First-principles data

a-InGaZnO4 (low density, 4.75 g/cc), In atom (bonded to 5 O; to 6 O without the defect; 3.00 Å from the defect) at interstitial H (charge -1; as a hydroxyl; nearest metals Ga at 2.4 Å, Zn at 2.5 Å, In at 2.5 Å, Zn at 3.0 Å and In at 3.0 Å) | r2SCAN meta-GGA (remark: not checked against measurements; a learned potential made the glass; it may ionize in a larger cell; metals trap two of the electrons, and in HSE06 such forms are almost never as stable as charge +1; without the cell's charged background, about 0.2 eV higher per unit of positive charge; with the core hole its sign may differ) | In 1s binding energy shift in the initial-state approximation, relative to the In mean in the pristine film: 0.19 eV | ΔEB(In 1s, initial state) with respect to the same site in the defect-free cell: 0.08 eV